Computed values

crystal  space group  case  method  remark  result
hexagonal titanium diboride  P6/mmm, #191  Ir interstitial  PBEsol on r2SCAN geometries  not checked against measurements; may not be converged with the cell's size; it pushes an atom of B off its site  heat of solution of Ir from bulk iridium 10.15 eV
orthorhombic iridium monosilicide  Pnma, #62  V_Ir–S complex, S next to 4 Si and 1 Ir, including the vacancy's formation, S taken from S2 gas, removed Ir referred to the pure element  PBEsol on rescaled r2SCAN geometries  not checked against measurements  solution energy E_sol excluding zero-point energy 1.43 eV; solution energy including r2SCAN zero-point energy 1.47 eV